1. amorphous Ta2O5 film surface with an areal OH density of 4.7/nm², reaction SiMe2(NMe2)2 → SiMe2(NMe2)* + NMe2* (SiMe2(NMe2)2 = bis(dimethylamino)dimethylsilane), supercell area of 1.27 nm²: rev-vdW-DF2//r2SCAN+rVV10 (remark: r2SCAN+rVV10 missed its lab check on barriers; one patch of a glass that a learned potential made; the slab has a lower form) activation barrier (from the adsorbed state) 0.96 eV, transition-state energy (relative to the separated reactants) -0.28 eV
2. wurtzite ZnO in P63mc, Sb on Zn's site, in its lowest form at each charge: DD-r2SCAN (remark: not checked against measurements) relaxation volume (charge +3, Fermi level at the valence band top) 18.8 Å³, relaxation volume (charge +3, Fermi level at the conduction band bottom) 26.3 Å³, slope of the formation energy with tensile biaxial strain in the (001) plane (charge +3, Fermi level at the valence band top) -294 meV/%, slope of the formation energy with tensile strain under uniaxial stress along [100] (charge +3, Fermi level at the valence band top) -81 meV/%
3. Pd2Al3 in P-3m1, complex of one Pd atom on an Al site and one Al vacancy: RPBE (remark: the same calculation in r2SCAN missed its lab check on diffusion in compounds; its lowest form is 2 × Al vacancy plus Pd interstitial; a lower path may exist) migration barrier counted from the lowest metastable state on its path (along c) 0.96 eV, saddle-point energy relative to the unreconstructed defect (along c) 0.79 eV
4. the second transition state in the aqueous oxidation of the Si-H bond of Si(GeH3)(SiH3)2-H (a cluster model of SiGe) by HO2⁻, 3 further explicit waters, etchant at 1 mol/L, multistep oxidation; at this point: H-O forms, Si-H breaks and O-O breaks: B3LYP-D4/C-PCM Si-H distance (bond to the leaving group) 1.587 Å, magnitude of the imaginary frequency 697 cm-1
5. polar orthorhombic (Pca21) ZrO2 with Be on 3.12% of the cation sites and compensating vacancies on 1.56% of the O sites, stress-free, one quasi-random Zr31BeO63 cell, lowest unconstrained path found for polarization reversal in 32 formula units: DFT-LDA (remark: not checked against measurements) switching barrier 15.7 meV per formula unit
6. β-Si3N4(0001) with NH2 and NH coverages of 6.0 and 6.0 nm⁻², gain peak (mostly the rock of CH3 bonded to N; the higher in wavenumber of 2 such) in the infrared difference spectrum (after less before, reacting groups only, field normal to the surface, 20 cm-1 line width) of the step N-H* + SiMe2(NMe2)2 → N-SiMe(NMe2)2* + CH4, simulation cell of 1.5 nm²: r2SCAN+rVV10 (remark: such values missed their lab check in r2SCAN+rVV10; the product may have lower forms) harmonic wavenumber 1302 cm-1
7. Tl-substituted Si (Fd-3m, dopant site fraction 3.12%, dopant density 1.5×10²¹ cm⁻³), periodic neutral impurities, r2SCAN lattice of the undoped host, spin-orbit coupling neglected: TASK on r2SCAN geometries (remark: the same calculation in HSE06 missed its lab check) calculated change in the band gap (undoped host with as many holes in jellium) 0.034 eV, optical effective mass (undoped host with as many holes in jellium) 0.363 m_e, unscreened plasma energy (undoped host with as many holes in jellium) 2.42 eV
8. Mo(110)-(2×1)-O (θ = 1/2, 3-fold hollow sites), surface Mo atom (bonded to H, O and 10 Mo; 1.1 Å below the adsorbate-free surface's top heavy atom) beside intact adsorbed SiHMe3, surface coverage 0.89 nm⁻²: PBEsol ΔSCF on r2SCAN+rVV10 geometries (remark: its lab check passed, but had no case like this; at best metastable, as a reacted form is lower) core-level Mo 3d5/2 binding energy (from the Fermi level, calibrated to one measured line) 228.04 eV, core-level Mo 3d5/2 binding-energy shift (relative to the substrate's own line) 0.15 eV
9. one tin atom on free-standing monolayer 1H-WSe2 with a vacancy of one tungsten and three of its selenium neighbours (cut from the upper face): HSE06+rVV10 on r2SCAN+rVV10 geometries (remark: not checked against measurements; assumes that the spin changes freely; leaving the opening costs more) barrier to pass through the sheet from where it lands (from above) 0.45 eV, barrier to pass through the sheet from where it lands (from below) 0.60 eV
10. a-InGaZnO4, In atom (bonded to 5 O; 2.87 Å from the defect) at an O vacancy (charge 0; the missing O was bonded to 1 In, 1 Ga and 1 Zn; nearest metals Zn at 1.7 Å, Ga at 1.7 Å, In at 2.5 Å, Ga at 2.6 Å and In at 2.9 Å): DFT (r2SCAN) (remark: not checked against measurements; a learned potential made the glass; includes a lasting rearrangement of the glass; with the core hole its sign may differ) initial-state In 1s binding-energy shift (relative to its element's mean in the defect-free film) 0.53 eV, initial-state In 1s binding-energy shift (relative to the same atom without the defect) -0.19 eV
11. amorphous HfO2 with 6.7 OH per nm², tetrakis(dimethylamido)hafnium adsorbed on a full inhibitor layer of iodoethane (bound by EtI → C2H5* + I*; 1.7 per nm²), 1.19 nm² cell, gas at 10 Pa: transition-state theory on optB88-vdW//r2SCAN+rVV10 (remark: not checked against measurements; crowded by its periodic images; one patch of a glass that a learned potential made; with estimated vibrations) log10 of the equilibrium fractional coverage by the intact molecule, ignoring reactions (250 °C) -13.2
12. Sb-doped 3C-SiC (F-43m) with 3.12% of the Si sites substituted (1.5×10²¹ cm⁻³), periodic neutral impurities, r2SCAN lattice of the undoped host, spin-orbit coupling neglected: DFT (r2SCAN) (remark: not checked against measurements) Fermi level above the conduction band edge (undoped host with as many electrons in rigid bands) 0.643 eV, density of states at the Fermi level (undoped host with as many electrons in rigid bands) 4e+21 per eV per cm³
13. fcc Cu(001)/Cu(001) interface with 7 × 10¹⁴ F atoms/cm² between the two sides, lower layer first, close-packed rows parallel: PBEsol + Landauer transport (remark: the same calculation in r2SCAN missed its lab check on sharp joins of pure metals; an idealized interface) specific resistance 0.620 fΩ m², mean electron reflection probability 40.8 %, Landauer conductance per area 0.6587 ×10¹⁵ S/m²
14. first intermediate formed when OH⁻ cleaves the Si-N bond of Si(NH2)2F-NHSiH3 (a silicon nitride model cluster) in water, 4 further explicit waters, etchant at 1 mol/L, associative path; at this point: adduct: ωB97M-V/SMD//B3LYP-D4 Si-N Wiberg bond order (bond to the leaving group) 0.72, intrinsic atomic orbital charge on the central Si 1.78 e, intrinsic atomic orbital charge on the leaving N -1.18 e, Si-O Wiberg bond order (new bond) 0.51
15. unsupported (001) nanosheet comprising 12 cationic layers of orthorhombic Pca21-ZrO2, polar axis [001], no adsorbates, faces labeled by the initial (as-cut) polarization direction: r2SCAN+rVV10 (remark: not checked against measurements; the film left that phase as it relaxed, and what it became depends on the search) spacing between cation layers 7 and 8 (counted from the polarization's positive face) 2.326 Å, spacing between cation layers 8 and 9 (counted from the polarization's positive face) 2.846 Å, spacing between cation layers 9 and 10 (counted from the polarization's positive face) 2.319 Å, spacing between cation layers 10 and 11 (counted from the polarization's positive face) 2.850 Å, spacing between cation layers 11 and 12 (counted from the polarization's positive face) 2.276 Å
16. a-InGaZnO (In:Ga:Zn = 1:1:4), interstitial H (charge 0; as H on metal; nearest metals Zn at 1.7 Å, Zn at 1.8 Å, Ga at 3.1 Å, Ga at 3.2 Å and Zn at 3.7 Å): LAK on r2SCAN geometries (remark: not checked against measurements; a learned potential made the glass; the structure isn't a minimum in HSE06; this form is never the stable one in HSE06) standard deviation of the whole ESR pattern from In, Ga and H hyperfine splittings 11.4 mT, standard deviation of the whole ESR pattern from In, Ga and H hyperfine splittings (without the nucleus that adds most) 3.1 mT, participation ratio of the spin (as a share of a cell of about 160 atoms) 0.049
17. Ga-doped rutile TiO2 with 2 Ga replacing Ti and 1 O vacancy per 8 formula units, epitaxial (110) film at a biaxial strain of +2%, most stable of the arrangements tested, P1 structure: DFT (PBEsol) (remark: not checked against measurements; for one orientation of the dopants) lowest zone-center optical phonon (23-atom cell, no LO-TO splitting) 82 cm-1, highest zone-center optical phonon (23-atom cell, no LO-TO splitting) 817 cm-1
18. CH3I/Rh(111) adsorption system: detailed balance with unit sticking on rev-vdW-DF2 (remark: this method missed its lab check on binding energies) log10 of the desorption rate constant in s⁻¹ (200 °C) 2.9, log10 of the desorption rate constant in s⁻¹ (300 °C) 5.0, log10 of the desorption rate constant in s⁻¹ (400 °C) 6.4
19. substitutional N at the O site in a-InGaZnO with In:Ga:Zn = 10:1:1, O site with d(O–Ga) = 1.87 Å and d(O–In) = 2.19, 2.31 Å in the defect-free cell: DD-PBE0 (remark: a learned potential made the glass; not checked against measurements, and a related check on crystals missed; a single hole may be bound too weakly; one site in one model) transition level below conduction band (+1/0) 1.01 eV, transition level below conduction band (0/-1) 0.34 eV, transition level above valence band (+1/0) 1.75 eV, transition level above valence band (0/-1) 2.43 eV
20. non-crystalline SiC hydrogenated to 42 at.% H (cell formula Si40C44H60), reaction Si-C + H2 → Si-H + H-C of one molecule with one Si-C bond, at one 1.97 Å bond picked for a low transition state, with the attacked Si bonded to 3 C and 1 Si, and the leaving C to 2 H and 2 Si at angles of 103°, 110° and 130° to the bond, at the transition state: r2SCAN+rVV10 (remark: the glass is a bond-switching model; other bonds change too) imaginary wavenumber with the rest of the glass held still 1233 cm-1, distance from the attacked Si to the leaving C 2.32 Å, distance from the attacked Si to the molecule's attacking H 1.70 Å, distance from the molecule's attacking H to the transferred H 0.95 Å, distance from the leaving C to the transferred H 1.58 Å
21. CCC(C)CCHCO* → CHCC(C)CC* + CO* on Ru(10-11): harmonic transition-state theory on r2SCAN+rVV10//rev-vdW-DF2 (remark: the same calculation in rev-vdW-DF2 missed its lab check on barriers) log10 of the forward rate constant in s⁻¹ (200 °C) 6.3, log10 of the forward rate constant in s⁻¹ (300 °C) 7.6, log10 of the forward rate constant in s⁻¹ (400 °C) 8.6, log10 of the backward rate constant in s⁻¹ (300 °C, per site at unit coverages) -0.5
22. the gas-phase dissociative electron attachment e⁻ + ZrH3Cl → ZrH3 + Cl⁻: ωB97M-V//ωB97X-D3(BJ) (remark: not checked against measurements) thermochemical threshold energy at 0 K 1.69 eV
23. CHNH2(a) → NH2(a) + CH(a), θ-CuAl2(001), Al termination: RPBE//rev-vdW-DF2 (remark: not checked against measurements) reaction energy (each species adsorbed separately) -0.86 eV
24. CrB-type YSi in Cmcm: r2SCAN + SOC (remark: not checked against measurements) squared Drude plasma energy (along a) 4.18 eV², squared Drude plasma energy (along b) 8.02 eV², squared Drude plasma energy (along c) 30.8 eV²
25. gas-phase formation of Mo(SiH3)Cl3 and HCl from MoCl4 and SiH4 by silylation: ωB97X-D3(BJ) activation entropy at 298 K and 1 bar (from separated reactants, triplet path) -130.3 J/(mol K), zero-point contribution to the activation enthalpy (from separated reactants, triplet path) -2.1 kJ/mol
26. OH-covered a-SiO2 with 4.1 OH nm⁻², reaction O-H* + O-InMe2* → (O)2InMe* + CH4 (later ligand exchange; following O-H* + InMe3 → O-InMe2* + CH4; the grafted In is bonded to one O of the surface), surface supercell of 1.45 nm²: r2SCAN+rVV10 (remark: one patch of a glass that a learned potential made) length of the new In-O bond in the product 2.04 Å
27. gas-phase reaction ReF6 + NH3 → ReF5(NH2) + HF: ωB97M-V//PBE0-D3(BJ) (remark: not checked against measurements; spin-orbit coupling is treated only roughly; the barrier from the reactants' complex may be much higher) activation enthalpy at 298 K (one step, from separated reactants) 63.2 kJ/mol, Gibbs energy of activation at 298 K and 1 bar (one step, from separated reactants) 109 kJ/mol, Gibbs energy of activation at 500 K and 1 bar (one step, from separated reactants) 141 kJ/mol, Gibbs energy of activation at 700 K and 1 bar (one step, from separated reactants) 173 kJ/mol
28. Si(100)-(2×1), with one H on each dimer atom, etch step (*Si)2(*SiH)SiF + HF(g) → (*Si)(*SiH)SiF2 + *SiH (HF breaking the Si-Si back bond; biaxially strained by +2%), 1.23 nm² cell: r2SCAN+rVV10 Si-F distance at the transition state (a bond that the reaction forms) 1.97 Å, Si-H distance at the transition state (a bond that the reaction forms) 1.90 Å, F-H distance at the transition state (a bond that the reaction breaks) 1.07 Å, Si-Si distance at the transition state (a bond that the reaction breaks) 2.81 Å, lower bound on the transition state's imaginary frequency 523 cm-1
29. gaseous IrCl(CO)3, name: tricarbonylchloroiridium: ωB97X-D3(BJ) largest C-Ir-Cl angle 180 degrees
30. bare C54-TiSi2(001), etch step NF3(g) → 3 F (each on 1 Ti) + N (on 2 Si and 1 Ti) (NF3 breaking its N-F bond), cell area 1.57 nm²: r2SCAN+rVV10 (remark: not checked against measurements; other bonds change too; the surface is metastable, as it has a lower form) reaction energy (from the separated reactants to the product) -13.35 eV
31. wet-chemical oxidation by aqueous HO2⁻ of the Ge-H bond in GeH(GeH3)2-H (cluster model for germanium), oxidation by a one-step mechanism, 1 mol dm⁻³ etchant, 3 explicit water molecules added: ωB97M-V/SMD//B3LYP-D4 (remark: this method missed its lab check) electronic energy of the reactant complex relative to the separated reactants -26.6 kJ/mol, electronic energy of the product complex relative to the separated reactants -390.0 kJ/mol
32. wurtzite AlN doped with 33.3% In on the cation sites, (0001) film, biaxial strain ε = -3%, one Al32In16N48 quasirandom cell, lowest-lying unconstrained +P to −P path found, 48 f.u.: r2SCAN+rVV10 volume per cation site (at the transition state) 23.57 Å³, c/a ratio (at the transition state) 1.751, calculated band gap (at the transition state) 2.03 eV